{"compound": "amorphous Ga-Zn-O with Ga:Zn = 1:5", "system": "Zn atom (bonded to 4 O at 1.95 to 1.99 Å), quenched sample no. 3, free of defects", "method": "r²SCAN with semicore states", "remark": "such values missed their lab check; a learned potential made the glass", "⁶⁷Zn quadrupole coupling constant (C_Q) [MHz]": 7.6}
{"compound": "amorphous In-Zn-O with In:Zn = 1:2", "system": "Zn atom (bonded to 4 O at 1.92 to 2.04 Å) (the lower in coupling of 2 such), quenched sample no. 7, free of defects", "method": "r²SCAN with semicore states", "remark": "such values missed their lab check; a learned potential made the glass", "⁶⁷Zn quadrupole coupling constant (C_Q) [MHz]": 10.3}
{"compound": "amorphous Ga-Zn oxide (Ga:Zn = 1:1)", "system": "Zn atom (bonded to 4 O; 3.23 Å from the defect) at an O vacancy holding two H (charge +2; as one H on metal and a hydroxyl; the missing O was bonded to 1 Ga and 2 Zn; nearest metals Ga at 1.7 Å, Zn at 2.1 Å, Zn at 2.1 Å, Zn at 2.9 Å and Zn at 3.8 Å)", "method": "DFT-r2SCAN", "remark": "such values missed their lab check; a learned potential made the glass; the sign means little, as η is near 1", "⁶⁷Zn quadrupole coupling constant (C_Q) [MHz]": 29.2, "quadrupolar asymmetry": 0.95}
{"compound": "amorphous InGaZnO_x (In/Ga/Zn molar ratio 1/3/6)", "system": "Zn atom (bonded to 3 O; to 4 O without the defect; 2.40 Å from the defect) at an O vacancy (charge 0; the missing O was bonded to 2 Ga and 1 Zn; nearest metals Ga at 1.5 Å, Ga at 1.6 Å, Zn at 2.4 Å, Ga at 3.3 Å and Zn at 3.5 Å)", "method": "LAK on r²SCAN geometries", "remark": "such values missed their lab check; a learned potential made the glass", "⁶⁷Zn quadrupole coupling constant (C_Q) [MHz]": 55.3}
{"compound": "amorphous In-Zn-O with In:Zn = 1:5", "system": "Zn atom (bonded to 4 O at 1.90 to 2.07 Å), quenched sample no. 5, free of defects", "method": "r²SCAN with semicore states", "remark": "such values missed their lab check; a learned potential made the glass", "⁶⁷Zn quadrupole coupling constant (C_Q) [MHz]": 25.0}
{"compound": "amorphous In-Zn-O with In:Zn = 2:1", "system": "Zn atom (bonded to 3 O; to 4 O without the defect; 2.74 Å from the defect) at interstitial H (charge -1; as a hydroxyl; nearest metals Zn at 2.4 Å, Zn at 2.7 Å, Zn at 2.7 Å, In at 2.8 Å and In at 2.9 Å)", "method": "HSE06 on r²SCAN geometries", "remark": "such values missed their lab check; a learned potential made the glass; it may ionize in a larger cell; metals trap two of the electrons, and in HSE06 such forms are almost never as stable as charge +1; includes a lasting rearrangement of the glass", "⁶⁷Zn quadrupole coupling constant (C_Q) [MHz]": 12.6}
{"compound": "amorphous Ga-Zn-O with Ga:Zn = 1:2", "system": "Zn atom (bonded to 4 O; 2.60 Å from the defect) at interstitial H (charge -1; as a hydroxyl; nearest metals Zn at 2.2 Å, Zn at 2.4 Å, Zn at 2.5 Å, Zn at 2.6 Å and Zn at 2.7 Å)", "method": "HSE06 on r²SCAN geometries", "remark": "such values missed their lab check; a learned potential made the glass; metals trap two of the electrons, and in HSE06 such forms are almost never as stable as charge +1; includes a lasting rearrangement of the glass", "⁶⁷Zn quadrupole coupling constant (C_Q) [MHz]": 36.3}
{"compound": "amorphous In-Ga-Zn oxide (In:Ga:Zn = 1:3:2)", "system": "Zn atom (bonded to 4 O; 3.84 Å from the defect) at an O vacancy holding one H (charge +1; as H on metal; the missing O was bonded to 2 Ga and 2 Zn; nearest metals Zn at 1.7 Å, Ga at 1.9 Å, Ga at 2.3 Å, Zn at 2.4 Å and Ga at 3.4 Å)", "method": "DFT-r2SCAN", "remark": "such values missed their lab check; a learned potential made the glass", "⁶⁷Zn quadrupole coupling constant (C_Q) [MHz]": 24.3, "quadrupolar asymmetry": 0.86}